We ran r²SCAN+rVV10 on rock-salt MgO ((111) film at -1% biaxial strain, space group R-3m) (remark: not checked against measurements) and found that its mean bond length of Mg is 2.082 Å, its shortest bond of Mg is 2.082 Å, its effective coordination number of Mg is 6, its largest displacement of Mg from its ideal site is 0.00 Å and its largest displacement of O from its ideal site is 0.00 Å. We ran r²SCAN+rVV10 on a superlattice of alternating (110) layers of rock-salt MgO and CaO (2 and 2 cation planes in turn, stress-free, space group Pmmn) (remark: not checked against measurements) and found that its mean bond length of Mg is 2.169 Å, its shortest bond of Mg is 2.096 Å, its effective coordination number of Mg is 5.7, its largest displacement of Mg from its ideal site is 0.06 Å, its mean bond length of Ca is 2.319 Å and its shortest bond of Ca is 2.291 Å.